compound; case; functional; remark; Bader charge of Si (ground state) [e]; Bader charge of Si (with the core hole, counting its charge) [e]
α-cristobalite SiO2(101) with 4.9 single silanols per nm²; "surface Si atom (bonded to 3 O, and to Si of the adsorbate; 1.4 Å below the adsorbate-free surface's top heavy atom) beside reacted SiCl2 (turned into Cl2HOSi (with OH from the slab, on Si)), coverage 0.61 per nm²"; r²SCAN on r²SCAN+rVV10 geometries; other products may be lower; 2.59; 2.20